DFT results

PBEsol run on SrPtSn (P4/nmm, tetragonal) finished: density of states within about 0.2 eV of the Fermi level = 0.629 states/eV per atom, Drude plasma energy (mean over directions) = 3.939 eV, Drude plasma energy (in the basal plane) = 4.499 eV, Drude plasma energy (along c) = 2.461 eV, resistivity times mean free path, ρλ (mean over directions) = 16.08 10⁻¹⁶ Ω m², resistivity times mean free path, ρλ (in the basal plane) = 12.40 10⁻¹⁶ Ω m²
r2SCAN+SOC run on ordered Si0.5Ge0.25Sn0.25 (R-3m, rhombohedral) finished: density of states within about 0.2 eV of the Fermi level = 0.019 states/eV per atom
AM05 run on La2Pt2SbP (P3m1) finished: density of states within about 0.2 eV of the Fermi level = 0.418 states/eV per atom
HSE06 run on Ga3PBi2 (P3m1, trigonal) finished: density of states within about 0.2 eV of the Fermi level = 0.071 states/eV per atom